Computed values

Q: What does LAK give for VWO5 [I4mm, No. 107] (on the lattice of IrWO5)?
A: The density of states within about 0.2 eV of the Fermi level is 0.351 states/eV per atom.

Q: What does revPBE give for 1T-TiTe2 [P-3m1, No. 164] (+2.4% uniaxial strain along [1-100], other dimensions held)?
A: The density of states within about 0.2 eV of the Fermi level is 0.469 states/eV per atom and the mean Fermi velocity is 4.358 10⁵ m/s.

Q: What does WC give for Mn2FeNi [P4/mmm, No. 123] (+1% biaxial strain in the (100) plane) (remark: doubtful)?
A: The density of states within about 0.2 eV of the Fermi level is 1.407 states/eV per atom and the mean Fermi velocity is 2.599 10⁵ m/s.

Task: estimate the PBEsol result for PtCoSi [F-43m].
Answer: density of states within about 0.2 eV of the Fermi level 0.539 states/eV per atom and mean Fermi velocity 5.368 10⁵ m/s

Q: What does PBEsol give for C15 ZrZn2 [Fd-3m]?
A: The density of states within about 0.2 eV of the Fermi level is 1.240 states/eV per atom, the shear modulus (Hill average) is 58.97 GPa, the Young's modulus (Hill average) is 151.6 GPa, the elastic constant C11 is 195.6 GPa, the elastic constant C12 is 78.94 GPa and the elastic constant C44 is 59.42 GPa.

Q: What does r2SCAN+rVV10 give for ordered Sn1.5Ge0.5C [Imm2, No. 44]?
A: The density of states within about 0.2 eV of the Fermi level is 0.071 states/eV per atom.

Task: estimate the r2SCAN result for PtNi3Ge2Si2 [Pm, No. 6] (+1.5% biaxial strain in the (001) plane).
Answer: density of states within about 0.2 eV of the Fermi level 0.276 states/eV per atom

Task: estimate the LDA result for ordered HfSi1.5Ge0.5C2 [R3m, No. 160].
Answer: density of states within about 0.2 eV of the Fermi level 0.181 states/eV per atom

Q: What does r2SCAN+rVV10 give for ZrTiNbN3 [I4mm, No. 107]?
A: The density of states within about 0.2 eV of the Fermi level is 0.420 states/eV per atom.

Task: estimate the PBEsol result for ordered Ta0.5Nb0.5Mo [Pmmm, No. 47] (+1.5% shear strain between [010] and [001]).
Answer: density of states within about 0.2 eV of the Fermi level 0.645 states/eV per atom, mean Fermi velocity 6.863 10⁵ m/s, energy relative to the unstrained cell 1.218 meV/atom and shear stress 1.641 GPa

Task: estimate the rev-vdW-DF2 result for NaGaSeTe [R3m, No. 160] (on the lattice of InGaSeTe).
Answer: density of states within about 0.2 eV of the Fermi level 0.762 states/eV per atom and mean Fermi velocity 2.362 10⁵ m/s

Task: estimate the PBE result for Nb4CP3 [Pmmm].
Answer: density of states within about 0.2 eV of the Fermi level 0.574 states/eV per atom

Q: What does optB88-vdW give for Ti5Nb [Pmmm] (+2.4% biaxial strain in the (010) plane)?
A: The density of states within about 0.2 eV of the Fermi level is 2.027 states/eV per atom and the mean in-plane stress, positive in tension is 0.066 GPa.

Q: What does AM05 give for Fe3Co2Mn [P-3m1, No. 164] (+1% biaxial strain in the (10-10) plane)?
A: The density of states within about 0.2 eV of the Fermi level is 1.024 states/eV per atom, the spin polarisation near the Fermi level is 31.01 % and the largest spin moment on one atom is 2.577 μB.

Task: estimate the rev-vdW-DF2 result for MoSn2S2Se4 [P-3m1, No. 164] (at 4.5 GPa) (remark: doubtful).
Answer: density of states within about 0.2 eV of the Fermi level 0.206 states/eV per atom

Q: What does PBE give for B2 CuZr (-1% biaxial strain in the (111) plane) (remark: doubtful: the average over energy may be far from the value at the Fermi level itself, and can even change the other way)?
A: The density of states within about 0.2 eV of the Fermi level is 1.359 states/eV per atom.